DFT (r2SCAN) gives a Ga–Ta defect pair (Ga_Sn–Ta_Sn) in rutile SnO2 [P42/mnm, no. 136] (q = 0) a Bader charge of one Sn atom 4.7 Å from the defect center of 2.58 e and a Bader charge of one Sn atom 4.9 Å from the defect center of 2.58 e.